Calculated properties

compound; case; method; remark; relative enthalpy ΔH at 298 K (isolated reactants taken as zero) [kJ/mol]
reactant complex of the gas-phase abstraction Pt(CH3)2(cod) + Br → Pt(cyclo[CH2CH2CHCHCH2CHCHCH])(CH3)2 + HBr; "doublet; cod: 1,5-cyclooctadiene"; ωB97M-V//ωB97X-D3(BJ); not checked against measurements; -97.9
reactant complex of the gas-phase oxidative addition Ru(Me-amd)2(CO) + CH3CH2I → Ru(Me-amd)2(C2H5)I(CO); "singlet; Me-amd: N,N'-dimethylacetamidinate"; r2SCAN-D4//ωB97X-D3(BJ); not checked against measurements; -65.1
product complex for the gas-phase ligand-exchange reaction NbHF4 + SiH4 → NbH2F3 + SiH3F; S = 0; r2SCAN-D4//ωB97X-D3(BJ); not checked against measurements; 29.4
the reactant complex of the gas-phase oxidative addition Rh(CH2CHCH2)(CO) + SiH2Cl2 → Rh(CH2CHCH2)(SiH2Cl)Cl(CO); singlet; r2SCAN-D4//ωB97X-D3(BJ); not checked against measurements; -155.8
reactant-complex minimum on the gas-phase potential energy surface for the protolysis IrCl(CO)3 + (CH3)3CNH2 → Ir((CH3)3CNH)(CO)3 + HCl; S = 0; r2SCAN-D4//ωB97X-D3(BJ); not checked against measurements; -46.7
entrance-channel complex of the gas-phase TiH3F + AlH3 → TiH4 + AlH2F exchange reaction; S = 0; r2SCAN-D4//ωB97X-D3(BJ); not checked against measurements; -160.8
reactant complex of the gas-phase oxidative addition IrCp + HI → IrHCpI; multiplicity = 3; PBE0-D3(BJ)//ωB97X-D3(BJ); "not checked against measurements; strong spin-orbit coupling is left out"; -131.9
reactant-side complex (gas-phase protolysis, CoCl2 + HCOOH → Co(HCOO)Cl + HCl); quartet electronic state; PW6B95-D3(BJ)//ωB97X-D3(BJ); not checked against measurements; -97.9
entrance-channel complex of the gas-phase RhH2Cl + SiH4 → RhH3 + SiH3Cl exchange reaction; S = 0; PW6B95-D3(BJ)//ωB97X-D3(BJ); not checked against measurements; -130.0
post-reactive complex in the gas-phase reaction of Pt(CH2CHCH2)2 with CH3CH2OH to give Pt(CH2CHCH2)(CH3CH2O) and CH3CHCH2; S = 0; PW6B95-D3(BJ)//ωB97X-D3(BJ); not checked against measurements; -7.3
reactant complex of the gas-phase oxidative addition NbHCp2 + SiH2Cl2 → NbH2(SiHCl2)Cp2; multiplicity = 3; PW6B95-D3(BJ)//ωB97X-D3(BJ); not checked against measurements; -22.9
the product complex of the gas-phase abstraction Ga(C2H5)3 + NH2 → Ga(C2H4)(C2H5)2 + NH3; doublet; r2SCAN-D4//ωB97X-D3(BJ); not checked against measurements; -133.6
pre-reactive complex of the gas-phase protonolysis reaction Mo(N(CH3)2)4 + N2H4 -> Mo(N(CH3)2)3(NH2NH) + HN(CH3)2; S = 0; PW6B95-D3(BJ)//ωB97X-D3(BJ); not checked against measurements; -19.2
the reactant complex of the gas-phase protolysis MoBr4 + N2H4 → Mo(NH2NH)Br3 + HBr; triplet; ωB97M-V//ωB97X-D3(BJ); not checked against measurements; -115.1
reactant complex of the gas-phase abstraction SiH(N(CH3)2)3 + OH → SiH(N(CH2)(CH3))(N(CH3)2)2 + H2O; total electron spin 1/2; r2SCAN-D4//ωB97X-D3(BJ); not checked against measurements; -49.2
reactant-complex minimum on the gas-phase potential energy surface for the protolysis MoBr4 + CH3CH(CH3)OH → Mo(CH3CH(CH3)O)Br3 + HBr; multiplicity = 3; ωB97M-V//ωB97X-D3(BJ); not checked against measurements; -80.6